DFT results

At the ωB97X-D3(BJ) level, gaseous InF3(NCMe)⁺ (doublet, cation of: (acetonitrile)trifluoroindium) shows a highest Hirshfeld-partitioned spin population at a single F center of 0.51 and a Hirshfeld spin population on the acetonitrile ligand of 0.00. According to ωB97X-D3(BJ), gaseous HfF4(NHMe2)⁻ (doublet, anion of: (dimethylamine)tetrafluorohafnium) (remark: the ion is at best metastable) has a highest Hirshfeld-partitioned spin population at a single F center of 0.03 and a Hirshfeld spin population on the dimethylamine ligand of 0.14. According to ωB97X-D3(BJ), gaseous i-C3F7I⁺ (doublet, cation of: heptafluoro-2-iodopropane) has a highest Hirshfeld-partitioned spin population at a single F center of 0.01, a min. Hirshfeld spin on one C atom of 0.00, a highest Hirshfeld-partitioned spin population at a single C center of 0.01 and a Hirshfeld spin population on the I atom of 0.95. According to ωB97X-D3(BJ), gaseous MoF5(NHMe)⁺ (doublet, cation of: pentafluoro(methylamido)molybdenum) (remark: the ion is at best metastable) has a highest Hirshfeld-partitioned spin population at a single F center of 0.01 and a Hirshfeld spin population on the methylamido ligand of 0.95.